CoFe3 (space group No. 129) was studied in r2SCAN + spin-orbit coupling, where its orbital moment of Co for c-axis magnetisation equals 0.060 μ_B and its mL(Co) with spins along the a direction equals 0.061 μ_B.